First-principles data

Compound & Symmetry & Case & experiment & Functional & Remark & Result \\
\hline
orthorhombic Ga$_{2}$Al$_{2}$PAs$_{3}$ & Fmm2 & (001) plane strained biaxially by +0.75% & - & r²SCAN+D4 & - & static dielectric constant 11 \\
Ba2AsP7 & P1 & - & - & PBEsol & - & Hill shear modulus 11.71 GPa; VRH-averaged elastic modulus E 29.46 GPa; Poisson's ratio (Voigt–Reuss–Hill average) 0.258; polycrystalline longitudinal elastic wave velocity v$_{l}$ 3.111 km s⁻¹; polycrystalline transverse sound velocity 1.777 km s⁻¹ \\
cubic C3S & P$\bar{4}$3m & - & Ca3SiO5 (phase not stated): Young's modulus = 135 GPa & rigid-ion Morse (force field) & - & Hill shear modulus 34.82 GPa; VRH-averaged elastic modulus E 93.64 GPa; elastic tensor component C$_{11}$ 126.3 GPa; elastic tensor component C$_{12}$ 87.61 GPa; elastic tensor component C$_{44}$ 51.59 GPa; Poisson's ratio (Voigt–Reuss–Hill average) 0.345 \\
rhombohedral WSTe & R3m & (0001) plane strained biaxially by +2% & - & r²SCAN+D3(BJ) & - & wavenumber of the lowest-lying optical phonon at the Brillouin zone centre (negative if imaginary) 21.19 1/cm \\
RhPt4Au4 & I4/mmm & - & - & PBEsol+DMFT & - & max. long-lived d moment (PM state) 0.313 μB; largest instantaneous d-shell magnetic moment 1.281 μB; quasiparticle mass enhancement factor m*/m$_{b}$ 1.115 \\
rhombohedral Mo$_{3}$AsP$_{2}$ & R32 & - & - & TM & - & average volume per atom 15 Å³/atom \\
Pb₃SSeTe & No. 156 & - & - & PET-OMat-S (machine-learned potential) & doubtful: it relaxed to a cell whose proportions differ from the given one's by over 8% & formation energy from the elements -0.4 eV/atom \\
rhombohedral Sb2Te3 & R-3m & +2.4% shear strain between [11-20] and [0001] & - & LDA & - & strain energy E$_{s}$ 2.361 meV/atom; shear component of the stress tensor 0.985 GPa \\